Calculated properties

1. Y2Tl3 in P4/m, tetragonal, (121) face: r2SCAN workfunction 3.81 eV
2. zircon-type GdVO4, temperature: 300: HSE06 Γ_4ph/Γ_total of heat-carrying modes (300 K, BTE, HSE06) 6.3 %, cutoff MFP giving half of the total lattice thermal conductivity at room temperature by the BTE with the HSE06 hybrid functional 35.9 nm
3. HfSi2O6 in C2/c, monoclinic: TASK TASK-calculated energy separation between the lowest direct gap and the fundamental gap 0.12 eV
4. Nb2O2(Se2O5)(SeO3)2 in Pc, monoclinic: r2SCAN+rVV10 E_form -1.57 eV per atom